We ran optB86b-vdW on a bilayer of GaSe-type In2SSe (S-In-In-Se from the bottom) on InSe sliding from AbbA BaaB to AbbA CbbC stacking (sites lettered from the bottom, anions in capitals, strained to a common lattice) (remark: not checked against measurements) and found that its lattice constant is 3.982 Å, its change in the electrostatic potential step (vacuum above minus below) is 17.7 mV and its switchable 2D polarization (half the magnitude of the change in the vertical dipole per area) is 0.078 pC/m.

We ran r²SCAN+rVV10 on bilayer MgI₂ (parallel stacking) sliding AbC AbC to AbC BcA (sites lettered from the bottom, anions in capitals) and found that its lattice constant (fixed at the lone layer's) is 4.153 Å.

When a parallel bilayer of WSi2N4 sliding from AbBcBbA BcCaCcB to AbBcBbA CaAbAaC stacking (under a vertical pressure of 4 GPa, sites lettered from the bottom, anions in capitals) is calculated with optB86b-vdW (remark: not checked against measurements), the lattice constant (fixed at the lone layer's) is 2.908 Å, the change in the electrostatic potential step (vacuum above minus below) is -529.7 mV, the switchable 2D polarization (half the magnitude of the change in the vertical dipole per area) is 2.345 pC/m, the peak interlayer shear stress is 1049 MPa, the 2D elastic constant C11 of one layer is 559.0 N/m and the 2D elastic constant C12 of one layer is 156.9 N/m.

When a ZrSSe (S-Zr-Se from the bottom) on SnSe₂ bilayer sliding from AbC AcB to AbC BaC stacking (sites lettered from the bottom, anions in capitals, strained to a common lattice) is calculated with optB86b-vdW (remark: not checked against measurements), the lattice constant is 3.766 Å, the change in the electrostatic potential step (vacuum above minus below) is -14.5 mV and the switchable 2D polarization (half the magnitude of the change in the vertical dipole per area) is 0.064 pC/m.

When a bilayer of H-WSeTe (Te-W-Se from the bottom) on H-WSeTe (Se-W-Te from the bottom) sliding from AbA BaB to AbA CbC stacking (sites lettered from the bottom, anions in capitals) is calculated with r²SCAN+rVV10 (remark: not checked against measurements), the lattice constant (fixed at the lone layer's) is 3.419 Å, the magnitude of the electrostatic potential step across a lone H-WSeTe layer on this lattice is 0.748 V, the interlayer binding energy (in AbA BaB stacking) is 22.82 meV/Å², the sliding barrier (out of AbA BaB stacking) is 43.55 meV per unit cell, the sliding barrier per area (out of AbA BaB stacking) is 4.301 meV/Å² and the sliding barrier (out of AbA CbC stacking) is 0.63 meV per unit cell.

We ran optB86b-vdW on MoSSe bilayer on the AbA BcB-to-AbA CaC sliding path, upper layer Se-Mo-S and lower layer S-Mo-Se (bottom to top) (under a vertical pressure of 8 GPa, sites lettered from the bottom, anions in capitals) (remark: not checked against measurements) and found that its lattice constant (fixed at the lone layer's) is 3.225 Å, its change in the electrostatic potential step (vacuum above minus below) is 209.7 mV, its switchable 2D polarization (half the magnitude of the change in the vertical dipole per area) is 0.928 pC/m, its 2D elastic constant C11 of one layer is 127.1 N/m and its 2D elastic constant C12 of one layer is 28.4 N/m.

When a sliding vdW heterobilayer (top layer MgCl₂, bottom layer HfS₂, 0° twist, initial stacking AbC AbC, final stacking AbC BcA) (sites lettered from the bottom, anions in capitals, strained to a common lattice) is calculated with rev-vdW-DF2 (remark: not checked against measurements), the lattice constant is 3.622 Å, the change in the electrostatic potential step (vacuum above minus below) is -38.2 mV, the switchable 2D polarization (half the magnitude of the change in the vertical dipole per area) is 0.169 pC/m and the peak interlayer shear stress (out of AbC AbC stacking) is 290 MPa.

When an antiparallel vdW heterojunction of 1L MgBr₂ on 1L HfSe₂ during interlayer slip from AbC-AcB to AbC-BaC (sites lettered from the bottom, anions in capitals, strained to a common lattice) is calculated with optB86b-vdW (remark: not checked against measurements), the lattice constant is 3.763 Å, the change in the electrostatic potential step (vacuum above minus below) is -49.2 mV and the switchable 2D polarization (half the magnitude of the change in the vertical dipole per area) is 0.218 pC/m.

When a bilayer of MoSiGeN4 (N-Si-N-Mo-N-Ge-N from the bottom) on MoSi2N4 sliding from AbBcBbA BaAcAaB to AbBcBbA CbBaBbC stacking (sites lettered from the bottom, anions in capitals, strained to a common lattice) is calculated with r²SCAN+rVV10 (remark: not checked against measurements), the lattice constant is 2.915 Å, the biaxial strain of the MoSi2N4 layer is 0.85 %, the biaxial strain of the MoSiGeN4 (N-Si-N-Mo-N-Ge-N from the bottom) layer is -0.91 %, the magnitude of the electrostatic potential step across a lone MoSiGeN4 layer on this lattice is 0.579 V, the change in the electrostatic potential step (vacuum above minus below) is -1.2 mV and the switchable 2D polarization (half the magnitude of the change in the vertical dipole per area) is 0.005 pC/m.

We ran rev-vdW-DF2 on a parallel bilayer of CdI2-type ZnCl2 on HfS2 sliding from AbC AbC to AbC BcA stacking (sites lettered from the bottom, anions in capitals, strained to a common lattice) (remark: not checked against measurements) and found that its lattice constant is 3.591 Å, its change in the electrostatic potential step (vacuum above minus below) is -29.5 mV, its switchable 2D polarization (half the magnitude of the change in the vertical dipole per area) is 0.131 pC/m and its peak interlayer shear stress (out of AbC AbC stacking) is 315 MPa.

When a bilayer of MoSiGeN4 (N-Si-N-Mo-N-Ge-N from the bottom) on MoSiGeN4 (N-Ge-N-Mo-N-Si-N from the bottom) sliding from AbBcBbA BaAcAaB to AbBcBbA CbBaBbC stacking (sites lettered from the bottom, anions in capitals) is calculated with DFT-LDA (remark: not checked against measurements), the lattice constant (fixed at the lone layer's) is 2.927 Å, the sliding barrier (out of AbBcBbA BaAcAaB stacking) is 50.48 meV per unit cell, the sliding barrier per area (out of AbBcBbA BaAcAaB stacking) is 6.802 meV/Å², the sliding barrier (out of AbBcBbA CbBaBbC stacking) is 0.20 meV per unit cell and the peak interlayer shear stress (out of AbBcBbA BaAcAaB stacking) is 1406 MPa.

When a parallel bilayer of CdI2-type CaCl2 sliding from AbC AbC to AbC BcA stacking (sites lettered from the bottom, anions in capitals) is calculated with optB86b-vdW (remark: not checked against measurements), the lattice constant (fixed at the lone layer's) is 4.066 Å and the peak interlayer shear stress (out of AbC BcA stacking) is 319 MPa.

When an antiparallel bilayer of boron phosphide sliding from Ab Ba to Ab Cb stacking (sites lettered from the bottom, anions in capitals) is calculated with rev-vdW-DF2 (remark: not checked against measurements), the lattice constant (fixed at the lone layer's) is 3.210 Å.

We ran optB86b-vdW on parallel two-layer GaS with the top layer sliding from BccB to CaaC over an AbbA bottom layer (under a vertical pressure of 2 GPa, sites lettered from the bottom, anions in capitals) (remark: not checked against measurements) and found that its lattice constant (fixed at the lone layer's) is 3.592 Å, its change in the electrostatic potential step (vacuum above minus below) is 56.1 mV, its switchable 2D polarization (half the magnitude of the change in the vertical dipole per area) is 0.248 pC/m, its peak interlayer shear stress is 620 MPa, its 2D elastic constant C11 of one layer is 86.4 N/m and its 2D elastic constant C12 of one layer is 20.1 N/m.

When a bilayer of WSiGeN4 (N-Si-N-W-N-Ge-N from the bottom) sliding from AbBcBbA BcCaCcB to AbBcBbA CaAbAaC stacking (sites lettered from the bottom, anions in capitals) is calculated with rev-vdW-DF2 (remark: not checked against measurements), the lattice constant (fixed at the lone layer's) is 2.959 Å, the change in the electrostatic potential step (vacuum above minus below) is -248.1 mV, the switchable 2D polarization (half the magnitude of the change in the vertical dipole per area) is 1.098 pC/m and the peak interlayer shear stress (out of AbBcBbA CaAbAaC stacking) is 582 MPa.

When a 5-layer stack of H-MoTe2 in AbA BcB CaC AbA CaC stacking (sites lettered from the bottom, anions in capitals) is calculated with DFT-LDA (remark: not checked against measurements), the lattice constant (fixed at the lone layer's) is 3.465 Å, the electrostatic potential step (vacuum above minus below) is -138.7 mV and the out-of-plane 2D polarization (positive upward) is -1.228 pC/m.

When a stack of 6 MoS₂ monolayers in AbA BcB CaC BcB CaC BcB order (sites lettered from the bottom, anions in capitals) is calculated with DFT-LDA (remark: not checked against measurements), the lattice constant (fixed at the lone layer's) is 3.120 Å, the electrostatic potential step (vacuum above minus below) is -83.3 mV and the out-of-plane 2D polarization (positive upward) is -0.738 pC/m.

When a HfSSe (Se-Hf-S from the bottom) on HfS₂ bilayer as its top layer slides from the AbC AbC into the AbC BcA stacking (sites lettered from the bottom, anions in capitals, strained to a common lattice) is calculated with DFT-LDA (remark: not checked against measurements), the lattice constant is 3.591 Å, the change in the electrostatic potential step (vacuum above minus below) is 45.9 mV, the switchable 2D polarization (half the magnitude of the change in the vertical dipole per area) is 0.203 pC/m, the sliding barrier (out of AbC AbC stacking) is 39.93 meV per unit cell, the sliding barrier per area (out of AbC AbC stacking) is 3.576 meV/Å² and the sliding barrier (out of AbC BcA stacking) is 1.28 meV per unit cell.

We ran r²SCAN+rVV10 on a HfSSe (Se-Hf-S from the bottom) on HfSe₂ bilayer as its top layer slides from the AbC AbC into the AbC BcA stacking (sites lettered from the bottom, anions in capitals, strained to a common lattice) (remark: not checked against measurements) and found that its lattice constant is 3.716 Å, its biaxial strain of the HfSe2 layer is -0.85 %, its biaxial strain of the HfSSe (Se-Hf-S from the bottom) layer is 0.81 %, its magnitude of the electrostatic potential step across a lone HfSSe layer on this lattice is 0.069 V, its change in the electrostatic potential step (vacuum above minus below) is -0.5 mV and its switchable 2D polarization (half the magnitude of the change in the vertical dipole per area) is 0.002 pC/m.

We ran DFT-LDA on a SnSSe (Se-Sn-S from the bottom) on HfSe₂ bilayer sliding from AbC AcB to AbC BaC stacking (sites lettered from the bottom, anions in capitals, strained to a common lattice) (remark: not checked against measurements) and found that its lattice constant is 3.685 Å, its change in the electrostatic potential step (vacuum above minus below) is -148.8 mV, its switchable 2D polarization (half the magnitude of the change in the vertical dipole per area) is 0.659 pC/m, its sliding barrier (out of AbC AcB stacking) is 27.95 meV per unit cell, its sliding barrier per area (out of AbC AcB stacking) is 2.377 meV/Å² and its sliding barrier (out of AbC BaC stacking) is 5.24 meV per unit cell.

When an antiparallel bilayer of GaSe-type AlS on HfS2 sliding from AbC AccA to AbC BaaB stacking (sites lettered from the bottom, anions in capitals, strained to a common lattice) is calculated with rev-vdW-DF2 (remark: not checked against measurements), the lattice constant is 3.590 Å, the change in the electrostatic potential step (vacuum above minus below) is -49.1 mV, the switchable 2D polarization (half the magnitude of the change in the vertical dipole per area) is 0.217 pC/m and the peak interlayer shear stress (out of AbC AccA stacking) is 358 MPa.

When an α-In₂Se₃-type Ga₂Te₃ monolayer (relaxed from a polar start, fourfold metal below and sixfold above) is calculated with DFT-LDA (remark: not checked against measurements; the polar form is unstable; another form is lower than the polar one), the lattice constant is 4.037 Å.

When an antiparallel bilayer of GaSe-type InTe sliding from AbbA BaaB to AbbA CbbC stacking (sites lettered from the bottom, anions in capitals) is calculated with rev-vdW-DF2 (remark: not checked against measurements), the lattice constant (fixed at the lone layer's) is 4.324 Å.

When an antiparallel bilayer of CdI2-type ZnBr2 on ZrS2 sliding from AbC AcB to AbC BaC stacking (sites lettered from the bottom, anions in capitals, strained to a common lattice) is calculated with r²SCAN+rVV10 (remark: not checked against measurements), the lattice constant is 3.695 Å, the biaxial strain of the ZrS2 layer is 0.49 %, the biaxial strain of the CdI2-type ZnBr2 layer is -0.79 %, the change in the electrostatic potential step (vacuum above minus below) is -29.5 mV, the switchable 2D polarization (half the magnitude of the change in the vertical dipole per area) is 0.131 pC/m and the interlayer binding energy (in AbC AcB stacking) is 14.67 meV/Å².